Computed values

Calculations on SrZrSi2O7 (space group P21/c, #14) (at 300 K) with DFT (r2SCAN) yield a lattice heat conductivity of 3.2 W m-1 K-1, an isotopically pure lattice thermal conductivity of 3.2 W m-1 K-1, a lattice thermal conductivity of a polycrystal with 100 nm grains of 2.3 W m-1 K-1, a lattice component of thermal diffusivity of 1.5 mm²/s, a constant-volume volumetric heat capacity ρc_v of 2.12 MJ/(m³ K) and a heat-capacity-weighted anharmonic phonon linewidth as a percentage of frequency of 1.9.
Calculations on PtSeS (space group P21/m, #11) (at 300 K) with r2SCAN+rVV10 yield a lattice heat conductivity of 49 W m-1 K-1, an isotopically pure lattice thermal conductivity of 52 W m-1 K-1, a lattice thermal conductivity of a polycrystal with 100 nm grains of 20 W m-1 K-1, a lattice component of thermal diffusivity of 26 mm²/s, a constant-volume volumetric heat capacity ρc_v of 1.88 MJ/(m³ K) and a heat-capacity-weighted anharmonic phonon linewidth as a percentage of frequency of 0.28.
Calculations on dolomite-type SrSn(BO3)2 (at 300 K) with DFT (r2SCAN) yield a lattice heat conductivity of 7.6 W m-1 K-1, an isotopically pure lattice thermal conductivity of 7.7 W m-1 K-1, a lattice thermal conductivity of a polycrystal with 100 nm grains of 5.0 W m-1 K-1, a lattice component of thermal diffusivity of 3.4 mm²/s, a constant-volume volumetric heat capacity ρc_v of 2.23 MJ/(m³ K) and a heat-capacity-weighted anharmonic phonon linewidth as a percentage of frequency of 1.4.
Calculations on VCl3 (space group P-1) (at 600 K) with r2SCAN+U+rVV10 yield a lattice thermal conductivity along the a axis of 2.9 W m-1 K-1, a lattice thermal conductivity along the b axis of 2.7 W m-1 K-1 and a phonon thermal conductivity parallel to c of 1.1 W m-1 K-1.
With r2SCAN+U, we obtain for the magnesium nickel fluoride MgNiF5 (space group P21/c, #14) (at 600 K) a lattice thermal conductivity along the a axis of 2.1 W m-1 K-1, a lattice thermal conductivity along the b axis of 2.5 W m-1 K-1 and a phonon thermal conductivity parallel to c of 1.7 W m-1 K-1.
Calculations on CaHBr (space group P4/nmm) (at 300 K) with r2SCAN+rVV10 yield a lattice heat conductivity of 4.2 W m-1 K-1, an isotopically pure lattice thermal conductivity of 4.2 W m-1 K-1, a lattice thermal conductivity of a polycrystal with 100 nm grains of 3.2 W m-1 K-1, a lattice component of thermal diffusivity of 2.7 mm²/s, a constant-volume volumetric heat capacity ρc_v of 1.54 MJ/(m³ K) and a heat-capacity-weighted anharmonic phonon linewidth as a percentage of frequency of 2.4.
Calculations on Bi2Si3O9 (space group P63/m) (at 300 K) with DFT (r2SCAN) yield a lattice thermal conductivity along the a axis of 2.8 W m-1 K-1, a lattice thermal conductivity along the b axis of 2.8 W m-1 K-1 and a phonon thermal conductivity parallel to c of 2.5 W m-1 K-1.
With DFT (r2SCAN), we obtain for Li2ZrTeO6 (space group R3, #146) (at 600 K) a lattice thermal conductivity along the a axis of 3.7 W m-1 K-1, a lattice thermal conductivity along the b axis of 3.7 W m-1 K-1 and a phonon thermal conductivity parallel to c of 3.8 W m-1 K-1.
With r2SCAN+U, we obtain for the zinc manganese iridium oxide ZnMnIrO6 (space group P-31c, #163) (at 600 K) a lattice heat conductivity of 4.0 W m-1 K-1, an isotopically pure lattice thermal conductivity of 4.0 W m-1 K-1, a lattice thermal conductivity of a polycrystal with 100 nm grains of 3.1 W m-1 K-1, a lattice component of thermal diffusivity of 1.1 mm²/s, a constant-volume volumetric heat capacity ρc_v of 3.64 MJ/(m³ K) and a heat-capacity-weighted anharmonic phonon linewidth as a percentage of frequency of 3.4.
Calculations on the lutetium indium oxide LuInO3 (space group P63cm, #185) (at 600 K) with DFT (r2SCAN) yield a lattice heat conductivity of 4.6 W m-1 K-1, an isotopically pure lattice thermal conductivity of 4.6 W m-1 K-1, a lattice thermal conductivity of a polycrystal with 100 nm grains of 3.1 W m-1 K-1, a lattice component of thermal diffusivity of 1.6 mm²/s, a constant-volume volumetric heat capacity ρc_v of 2.88 MJ/(m³ K) and a heat-capacity-weighted anharmonic phonon linewidth as a percentage of frequency of 4.6.
Calculations on the lanthanum yttrium oxide LaY3O6 (space group Ia-3, #206) (at 300 K) with DFT (r2SCAN) yield a lattice heat conductivity of 7.1 W m-1 K-1, an isotopically pure lattice thermal conductivity of 7.1 W m-1 K-1, a lattice thermal conductivity of a polycrystal with 100 nm grains of 3.9 W m-1 K-1, a lattice component of thermal diffusivity of 3.3 mm²/s, a constant-volume volumetric heat capacity ρc_v of 2.17 MJ/(m³ K) and a heat-capacity-weighted anharmonic phonon linewidth as a percentage of frequency of 1.7.
Calculations on Ba2SrCaS4 (space group P2/m) (at 600 K) with r2SCAN+rVV10 yield a lattice heat conductivity of 2.3 W m-1 K-1, an isotopically pure lattice thermal conductivity of 2.3 W m-1 K-1, a lattice thermal conductivity of a polycrystal with 100 nm grains of 1.5 W m-1 K-1, a lattice component of thermal diffusivity of 1.6 mm²/s, a constant-volume volumetric heat capacity ρc_v of 1.42 MJ/(m³ K) and a heat-capacity-weighted anharmonic phonon linewidth as a percentage of frequency of 4.6.